{"formula": "Rh", "sg": "R-3m", "xc": "PBEsol", "ρ(300 K) [uOhm cm]": 8.5, "observed": "Rh (Fm-3m): resistivity = 4.5 μΩ cm (electrical conductivity)"}
{"formula": "Na3TaS2Se2", "sg": "Fmm2", "xc": "PBEsol", "bulk modulus [GPa]": 23}
{"formula": "ordered BiAl₀.₇₅Ga₀.₂₅O₃", "sg": "P-1, No. 2", "xc": "PBEsol", "formation enthalpy [eV per atom]": -2.00}
{"formula": "GaB₂P₃", "sg": "Imm2, No. 44", "xc": "PBEsol", "aggregate compressional wave velocity VP [km/s]": 8.633, "isotropic aggregate VS [km/s]": 5.348, "θD from elastic constants [K]": 728.8}